rigid-ion Morse (force field) gives Li2SiO3 [Cmc21] (-3.6% biaxial strain in the (001) plane) a total energy per atom referenced to zero strain of 15.07 meV per atom and a direction-averaged in-plane stress σip (positive for tension) of -7.160 GPa. DFT-PBEsol gives CdHgAsBr [R3m] a ΔHf of -0.22 eV/atom. SevenNet-l3i5 (machine-learned potential) gives the Fe-Re compound Fe2Re [P63/mmc] a ΔHf of -0.10 eV/atom. DFT-PBEsol predicts that Ta3WO8 (tantalum tungsten oxide) [Cmmm] has a ΔHf of -2.47 eV/atom. DFT (r2SCAN) gives Y2Sc2AlInAs6 [P2/m] a density of states N(E) averaged over approximately EF ± 0.4 eV of 0.152 states/eV per atom. DFT-PBEsol gives RuCo2NiSi8 (ruthenium cobalt nickel silicide) [R3m] (-2% uniaxial strain along [0001]) a density of states N(E) averaged over approximately EF ± 0.4 eV of 0.333 states/eV per atom. Stillinger-Weber (force field) predicts that CdHgSe2 (cadmium mercury selenide) [R3m] (-3% biaxial strain in the (0001) plane) has a total energy per atom referenced to zero strain of 16.43 meV per atom and a direction-averaged in-plane stress σip (positive for tension) of -3.246 GPa. DFT-PBEsol predicts that SnSi3C2Ge2 [Cm] has a cell volume per atom of 15.9 Å³/atom.